Computed values

At the r2SCAN meta-GGA level, the Ga₂Rh₃La (112̄1) surface [P6/mmm, #191] shows a work function of 4.08 eV.
At the HSE06 hybrid DFT level, samarium orthoaluminate perovskite (remark: 4f levels left out) shows a calculated minimum direct band gap of 6.21 eV.
According to r2SCAN meta-GGA, HgPr₂O₂ [I4/mmm, #139] has an elongation of the equilibrium morphology of 1, an equilibrium morphology flatness of 1.38, a ⟨γ⟩_Wulff of 0.81 J/m², a formation energy E_f of 5 nm NPs of -2.401 eV atom⁻¹, an equilibrium morphology sphericity of 0.90 and a contribution of {001} to the surface area of the equilibrium crystal shape (ECS) of 5 %.
At the r2SCAN+rVV10 level, the NbK₃Te₄ (411) surface [I4̄3m, #217] (remark: perhaps lowered by a distortion) shows an E_surf of 0.32 J/m².
At the r2SCAN+rVV10 level, Ge₃Te₂Se [P3̄m1, #164] shows an elastic shear modulus of 49 GPa and an elastic modulus of 114 GPa.
At the r2SCAN+U+rVV10 level, MgCuP₂O₇ [P1̄, #2] shows a largest atomic magnetic moment of 0.77 Bohr magnetons, a spontaneous magnetization of 0.00 T and a lowest energy among non-FM spin configurations, referenced to FM of -6 meV per magnetic atom.
At the HSE06 hybrid DFT level, pyrite-type cobalt phosphosulfide shows a calculated band-gap energy of 2.08 eV. In experiments on CoPS (pyrite-type derivative, tetragonal), the band gap is 0.4 eV (298 K).
At the HSE06 hybrid DFT level, 2H-CuAlO2 [P63/mmc] shows a formation enthalpy of -2.19 eV atom⁻¹.
According to r2SCAN meta-GGA, BePd₄₈P₁₅ [Cm, #8] has a volume per atom of 14.6 Å³/atom.
At the r2SCAN meta-GGA level, NbGe [P2₁3, #198] shows a formation enthalpy of -0.39 eV atom⁻¹.
According to r2SCAN meta-GGA, anticotunnite magnesium silicide has an elastic shear modulus of 32 GPa and an elastic modulus of 81 GPa. When Mg2Si (Fm-3m) is measured, the shear modulus is 47.6 GPa (Voigt average from measured stiffnesses). When Mg2Si (antifluorite, Fm-3m) is measured, the Young's modulus is 120 GPa.
At the r2SCAN meta-GGA level, Al₂CoMg [Cmcm, #63] shows a volume per atom of 15.4 Å³/atom.
According to r2SCAN meta-GGA, Sr₂Ba₄B₃₆N [P4mm, #99] (spin-paired calculation) has a volume per atom of 11.0 Å³/atom.
At the r2SCAN meta-GGA level, the CoPr₅Sb₂ (011) surface [Pnma, #62] shows a r²SCAN adsorption energy E_ads of molecularly adsorbed H₂O of -0.85 eV.
According to r2SCAN meta-GGA, BeNa₂B₂O₅ [C2/c, #15] has a formation enthalpy of -2.56 eV atom⁻¹.
According to r2SCAN meta-GGA, PdMoHf₂ [Fm3̄m, #225] has a formation enthalpy of -0.41 eV atom⁻¹.
According to r2SCAN meta-GGA, the GaY (010) surface [Cmcm, #63] has a work function of 2.91 eV.
According to r2SCAN+rVV10, against HSE06's band edges, beryllium substituting for carbon (Be_C) in C₆H₁₂O [Pc, #7] has a donor level below the CBM of 6.81 eV, an EA − EV of 6.22 eV, an ionisation energy of the defect's deepest level with respect to the closer band edge of 0.94 eV, a photon energy ħω_max at the maximum of the defect emission band of 4.76 eV and a classical energy barrier to non-radiative capture at the defect of 4.93 eV.
According to r2SCAN meta-GGA, the (110) surface of Mo3Ni2N [P4132] (no spin) has an E_surf of 2.88 J/m².
According to the study of adsorption in HSE06 (starting from r2SCAN's structures), the RhErP (101) surface [Pnma, #62] has an adsorption energy E_ads of H at the HSE06 level of -0.67 eV, a HSE06 adsorption energy of CO of -1.509 eV and a HSE06-calculated ΔE_H* − ΔE_CO* of 0.84 eV.
According to r2SCAN meta-GGA, MnHf₂Si₂ [P4/mbm, #127] has a mean E_vac for a set of vacancies of 2.48 eV.
According to r2SCAN meta-GGA, Sr7MnRh8Te8O48 [C2] has a calculated band-gap energy of 0.32 eV.
At the r2SCAN meta-GGA level, ZrAgCd [P63/mmc] shows a volume per atom of 19.6 Å³/atom.
According to r2SCAN meta-GGA, LaZn4 [Cmcm] has a mean E_vac for a set of vacancies of 1.44 eV.
At the HSE06, as a correction to r2SCAN+rVV10 level, the PbBa₂B₆O₁₂ (0001) surface [R3̄c, #167] shows an ionization potential from the HSE06 hybrid functional of 5.51 eV and an E_vac − EC (HSE06) of 0.08 eV.
According to r2SCAN+rVV10, the (100) surface of In4Sb3As [P-43m] has an E_surf of 0.68 J/m².
At the DFT (PBEsol) level, the Ti₉ScN₉ (1̄21) surface [P1̄, #2] shows an E_surf of 1.60 J/m².
According to r2SCAN meta-GGA, CuNi2O4 [C2/m] has a volume per atom of 9.7 Å³/atom.
At the r2SCAN+rVV10 level, In₁₆Cd₇IrGe₈As₃₂ [Fmm2, #42] shows a formation enthalpy of -0.21 eV atom⁻¹.
According to r2SCAN meta-GGA, GaZr₄C₂ [Cmcm, #63] has an elongation of the equilibrium morphology of 1.01, an equilibrium morphology flatness of 1.03, a proportion of the equilibrium particle surface occupied by the dominant facet type of 44 %, a ⟨γ⟩_Wulff of 1.942 J/m², a formation energy E_f of 5 nm NPs of -0.561 eV atom⁻¹ and an equilibrium morphology sphericity of 0.91.
At the HSE06+D3 level, Pb18PdTiO22 [I4] shows a formation enthalpy of -1.11 eV atom⁻¹.
According to BEEF-vdW, on RPBE's structures, the tricobalt phosphide (110) surface [I4̄, #82] has a BEEF-vdW oxygen adsorption energy E_ads of 0.72 eV.